HSE06 predicts that AuCrS2 [No. 166] (+2% (10-10) biaxial strain) has a perpendicular strain ε_⊥ along the (10-10) normal of -1.756 %. G0W0+BSE predicts that RbK2ReO4 [No. 82] has an E_b (lowest direct exciton) of 2.731 eV and an E_X (lowest bright state) of 4.236 eV. Experiment gives TiTe2 (P-3m1) a formation enthalpy of -50.9 kcal/mol. r2SCAN predicts that TiTe2 [No. 60] has a ΔE_f of -0.7 eV/atom. HSE06 predicts that LiTl4Br3I2 [No. 12] has a cell volume per atom of 39 Å³ per atom. r2SCAN gives wurtzite InSb [No. 186] (under +5.4% shear between [1-100] and [0001]) an average nearest-neighbor distance of 2.826 Å, a shortest bond length from In to its first coordination sphere of 2.824 Å and a distance from indium to the furthest atom in its first coordination sphere of 2.853 Å. HISS predicts that YSBr [No. 59] has a calculated band-gap energy of 4.4 eV. LDA (VWN) gives Cr2Ir [No. 227] an electronic density of states near the Fermi level (within about 0.2 eV) of 0.738 states/eV per atom. mTASK predicts that CrFeF6 [No. 148] (remark: not the ground state) has a maximum spin magnetic moment on a single atom of 4.415 μB. LDA gives CuC2N3 [No. 63] (-1% (010) biaxial strain) (remark: doubtful: it relaxed to a cell whose proportions differ from the given one's by over 8%) a cell volume per atom of 12 Å³ per atom. PET-OMat-S (machine-learned potential) predicts that Ag3TaSSe3 [No. 160] has a K_0 of 21 GPa. SevenNet-0 (machine-learned potential) predicts that MgHfIrZn [F-43m] (on the lattice of MgTiIrZn) has a lowest zone-center optical phonon frequency (negative if imaginary) of 67.68 1/cm. r2SCAN predicts that ScSi2 [No. 63] (in the ScGe2 lattice) has a calculated band-gap energy of 0.0 eV.